PtCu3 in I4/mmm
functional: r²SCAN+D3(BJ)+SOC
theoretical band gap: 0.00 eV
experiment: PtCu3 (disordered fcc (A1), Fm-3m): band gap 0 eV (metallic, no gap)